crystal & symmetry & system & method & remark & result \\
\hline
PdSe & P42/mbc & Li at an interstitial site (Li_i) & r2SCAN with HSE06 band edges & - & ε(+/0) − E_v 0.91 eV; E_c − ε(+/0) 0.01 eV \\
BeAs2 & C2/c & Te-on-As substitution (Te_As), Wyckoff site 8f, x = 0.24, y = 0.31, z = 0.25 & HSE06 & - & ε(+/0) − E_v 0.98 eV; E_c − ε(+/0) 0.03 eV \\
CaZn2As2 & P-3m1 & Li-on-Ca substitution (Li_Ca) & DD-RSH-CAM & - & ε(0/−) − E_v 0.01 eV; E_c − ε(0/−) 1.34 eV \\
Sr6YAl(BO3)6 & R-3 & B vacancy & r2SCAN with HSE06 band edges & - & ε(−/2−) − E_v 3.07 eV; E_c − ε(−/2−) 3.75 eV; ε(2−/3−) − E_v 3.26 eV; E_c − ε(2−/3−) 3.56 eV \\
wurtzite GaN & P63mc & In on Ga's site next to interstitial Ga & r2SCAN & the host may rearrange around In_Ga–Ga_i(-1) & ε(+/−) − E_v 2.52 eV \\
RbGaCr2O8 & C2/m & P on Cr's site & HSE06 & - & ε(+/0) − E_v 0.14 eV; E_c − ε(+/0) 3.63 eV; ε(0/−) − E_v 1.47 eV; E_c − ε(0/−) 2.29 eV \\
BeCdSi2P4 & I-4 & As-on-Si substitution (As_Si), Wyck. 2d, x/a = 0, y/b = 0.5, z/c = 0.75 & HSE06 & - & ε(+/0) − E_v 1.65 eV; E_c − ε(+/0) 0.41 eV; ε(0/−) − E_v 1.89 eV; E_c − ε(0/−) 0.17 eV \\
CuZn2AlTe4 & I-42m & Mg-on-Cu substitution (Mg_Cu) & r2SCAN+rVV10 with HSE06 band edges & - & ε(+/−) − E_v 2.06 eV; E_c − ε(+/−) 0.20 eV \\
B1 BaTe & - & Te self-interstitial (Te_i) & HSE06 & further charges may be stable & ε(2+/0) − E_v 0.28 eV; E_c − ε(2+/0) 2.02 eV \\
BiInSe3 & R3m & antisite Se on the Bi sublattice (Se_Bi) & r2SCAN+rVV10 with HSE06 band edges & - & ε(+/−) − E_v 0.50 eV; E_c − ε(+/−) 0.72 eV; ε(−/3−) − E_v 0.94 eV; E_c − ε(−/3−) 0.28 eV \\
Sb8Se3S9 & P-1 & F-on-S substitution (F_S), Wyckoff 2i, at 0.06 0.06 0.38 in direct coordinates & r2SCAN+rVV10 with HSE06 band edges & further charges may be stable & ε(+/−) − E_v 1.21 eV; E_c − ε(+/−) 0.47 eV \\
tetragonal ZrO2 & - & Na at an interstitial site (Na_i) & DD-RSH-CAM & further charges may be stable & ε(+/0) − E_v 6.07 eV; E_c − ε(+/0) 0.59 eV \\